Calculated properties

Crystal & System & Functional & Remark & Quadrupole coupling C_Q of ⁷¹Ga [MHz] \\
\hline
InGaZnO$_4$ with an amorphous structure & Ga atom (bonded to 5 O; to 4 O without the defect; 2.45 Å from the defect) at interstitial H (charge -1; as a hydroxyl; nearest metals Ga at 2.4 Å, Ga at 2.6 Å, Zn at 2.9 Å, In at 2.9 Å and Zn at 3.0 Å) & LAK on r2SCAN geometries & such values missed their lab check; a learned potential made the glass; it may ionize in a larger cell; metals trap two of the electrons, and in HSE06 such forms are almost never as stable as charge +1; includes a lasting rearrangement of the glass & -20.6 \\